1. OH-terminated α-cristobalite SiO2(101) with 4.9 single Si-OH groups per nm², band of the bend of OH bonded to Si (mixed with the Si-O stretch of OH bonded to Si; motion of the slab's own bonds; the highest in wavenumber of 3 such; one mode per cell) at the reacting site after the step Hf-O-H* + ZrCl4 → Hf-O-ZrCl3* + HCl (earlier: HfCl4 binds at O-H and loses Cl as HCl, then H2O replaces the grafted group's Cl with OH, releasing HCl (three times)), cell area 1.6 nm²: r2SCAN+rVV10 (remark: such values missed their lab check in r2SCAN+rVV10; the product may have lower forms) harmonic frequency ω 1002 cm-1
2. clean Si(111)-2×2 with adatoms, band of the Si-Si stretch of SiH2 bonded to Cl and Si (mixed with the motion of the slab's own bonds; one mode per cell) at the reacting site after the step SiH2Cl2(g) → SiH2Cl* + Cl* (at an adatom and the nearest rest atom (bare Si and bare Si)), 1.5 nm² cell: r2SCAN+rVV10 (remark: the product may have lower forms) harmonic frequency ω 446 cm-1, harmonic freq. (deuterated, H → D) 437 cm-1
3. diamond-cubic germanium, interstitial carbon atom (C_i), at the measured lattice, charge +1, C2v symmetry, local vibrational mode: the 2nd highest of 2: RPBE ω_harm (64-site cell, 1 k-point) 749 cm-1
4. monoclinic hafnium(IV) oxide in P21/c, silicon-strontium pair (Si_Hf–Sr_Hf), charge -2, C1 symmetry, local vibrational mode: the 2nd highest of 3: PBEsol at r2SCAN's lattice (remark: its lab check passed, but had no case like this) harmonic frequency ω 859 cm-1